First-principles data

compound; symmetry; system; functional; remark; result
α-quartz SiO2(0001) with 9.7 geminal OH groups per nm²; -; etch step (*O)2SiF2 + HF(g) + HF(g) → (*O)SiF3 + *OH + HF(g) (HF breaking the Si-O back bond, with a second HF as the proton's relay), 1.44 nm² cell; ωB97M-V//r2SCAN+rVV10; "not checked against measurements; a better way to the gas may need less"; E_des of the gaseous product 0.35 eV
ZnGaInO4; P2/m, No. 10; antisite Ga on the Zn sublattice, with its cations ordered, in its lowest form at each charge; HSE06 hybrid DFT; not checked against measurements; "relaxation volume in charge state +1 with the Fermi level at the valence band maximum 0.3 Å³; relaxation volume at charge +1, Fermi level at the bottom of the conduction band 4.0 Å³; formation energy shift per percent of tensile biaxial (001) strain, q = +1, at EF = EV 96 meV/%; formation energy change per unit tensile strain under [100] uniaxial stress, q = +1, EF at the valence band maximum 28 meV/%"